r2SCAN+U predicts that MnO (P6₃/mmc, hexagonal) has an electron effective mass in the lightest direction of 0.33 m₀, a m*e along the heaviest axis of 0.36 m₀, an electron effective mass for density of states calculations of 0.35 m₀, an energy of the next band above the CBM at the same k-point, relative to the CBM of 3.09 eV, a minimum interband spacing to the next-higher band over near-edge electron states of 2.97 eV and a mh* along the lightest direction of 0.70 m₀.

r2SCAN+rVV10 predicts that MoSI (F-43m, cubic) has an electron effective mass in the lightest direction of 0.70 m₀, a m*e along the heaviest axis of 0.70 m₀, an electron effective mass for density of states calculations of 1.42 m₀, an energy of the next band above the CBM at the same k-point, relative to the CBM of 0.62 eV, a minimum interband spacing to the next-higher band over near-edge electron states of 0.54 eV and a mh* along the lightest direction of 5.69 m₀.

r2SCAN+D4 predicts that HfMoO₄(SeO₃) (P1, triclinic) has an electron effective mass in the lightest direction of 2.75 m₀, a m*e along the heaviest axis of 6.90 m₀, an electron effective mass for density of states calculations of 4.47 m₀, an energy of the next band above the CBM at the same k-point, relative to the CBM of 0.25 eV, a minimum interband spacing to the next-higher band over near-edge electron states of 0.17 eV and a mh* along the lightest direction of 2.60 m₀.

a calculation of effective masses (r2SCAN on HSE06's structure, without spin-orbit coupling) predicts that CsCuZn2Se3 (Ama2) has an electron effective mass in the lightest direction of 0.12 m₀, a m*e along the heaviest axis of 0.13 m₀, an electron effective mass for density of states calculations of 0.12 m₀, an energy of the next band above the CBM at the same k-point, relative to the CBM of 1.31 eV, a minimum interband spacing to the next-higher band over near-edge electron states of 1.16 eV and an abs(Ec↑ − Ec↓) of 0.00 eV.

r²SCAN predicts that MgZrF₆ (Cmcm, orthorhombic) has an electron effective mass in the lightest direction of 11.17 m₀, an electron effective mass for density of states calculations of 13.78 m₀, an energy of the next band above the CBM at the same k-point, relative to the CBM of 0.08 eV, a minimum interband spacing to the next-higher band over near-edge electron states of 0.00 eV, an abs(Ec↑ − Ec↓) of 0.00 eV and a mh* along the lightest direction of 4.14 m₀.